Calculated properties

At the r2SCAN level, a metal with a share of the trapped electrons at an O vacancy (charge 0) in amorphous phase of InGaZnO₄ (3 K/ps quench) (remark: such values missed their lab check, which had only other elements; a learned potential made the glass; some sites may ionize in a larger cell; some sites include a lasting rearrangement of the glass) shows an average absolute ¹¹⁵In quadrupole coupling constant C_Q over 18 sites occupied by In of 259 MHz, an unsigned quadrupolar coupling C_Q of the ¹¹⁵In nucleus, lowest value among 18 sites where the species is In of 68 MHz, a max abs(C_Q) for ¹¹⁵In over 18 sites where that atom is In of 471 MHz, a standard deviation (1σ) of the magnitude of the ¹¹⁵In quadrupolar coupling constant C_Q over 18 In sites of 117 MHz, a mean magnitude of the ¹¹⁵In quadrupolar coupling constant C_Q over the 8 sites coordinated by 4 O of 267 MHz and a mean magnitude of the ¹¹⁵In quadrupolar coupling constant C_Q over the 8 sites coordinated by 5 O of 205 MHz.

According to HSE06 on r²SCAN geometries, a metal with a share of the trapped electrons at an O vacancy holding one H (charge -1; with two electrons trapped on metals) in amorphous indium gallium zinc oxide with an atomic ratio of In:Ga:Zn = 4:2:3 (remark: such values missed their lab check, which had only other elements; a learned potential made the glass; most sites may ionize in a larger cell; some sites include a lasting rearrangement of the glass; most sites are probably less stable than at charge +1) has a mean magnitude of the ¹¹⁵In quadrupolar coupling constant C_Q over the 7 sites coordinated by 4 O of 250 MHz.

According to HSE06 on r²SCAN geometries, a metal with a share of the trapped electrons at interstitial H (charge -1; with two electrons trapped on metals) in amorphous In-Ga-Zn oxide (In:Ga:Zn = 1:1:2) (remark: such values missed their lab check, which had only other elements; a learned potential made the glass; some sites may ionize in a larger cell; some sites aren't minima in HSE06; most sites include a lasting rearrangement of the glass; most sites are probably less stable than at charge +1) has a mean magnitude of the ¹¹⁵In quadrupolar coupling constant C_Q over the 3 sites coordinated by 5 O of 194 MHz.

At the r2SCAN level, a metal with a share of the trapped electrons at an O vacancy holding one H (charge -1; with two electrons trapped on metals) in amorphous In-Ga-Zn oxide (In:Ga:Zn = 5:1:6) (remark: such values missed their lab check, which had only other elements; a learned potential made the glass; most sites may ionize in a larger cell; some sites aren't minima in HSE06; some sites include a lasting rearrangement of the glass; most sites are probably less stable than at charge +1) shows an average absolute ¹¹⁵In quadrupole coupling constant C_Q over 14 sites occupied by In of 249 MHz, an unsigned quadrupolar coupling C_Q of the ¹¹⁵In nucleus, lowest value among 14 sites where the species is In of 88 MHz, a max abs(C_Q) for ¹¹⁵In over 14 sites where that atom is In of 372 MHz, a standard deviation (1σ) of the magnitude of the ¹¹⁵In quadrupolar coupling constant C_Q over 14 In sites of 83 MHz, a mean magnitude of the ¹¹⁵In quadrupolar coupling constant C_Q over the 4 sites coordinated by 3 O of 300 MHz and a size of the quadrupole coupling C_Q of ¹¹⁵In (mean over the 4 sites where it's bonded to 3 O and 1 H) of 297 MHz.